DFT results

[CCSD(T)//ωB97X-D3(BJ)] the gas-phase dissociative electron attachment e⁻ + NbOCl → NbCl⁻ + O (remark: not checked against measurements; some of this molecule's thresholds have a large triples correction; a ground state's spin is unsure): thermochemical threshold at 0 K = 6.60 eV
[r2SCAN-D4//ωB97X-D3(BJ)] gas-phase electron–ZnCl(OSiH3) collision process yielding the Zn(OSiH3)⁺ fragment ion, a neutral Cl atom and 2 free electrons (remark: not checked against measurements): thermochemical threshold at 0 K = 13.30 eV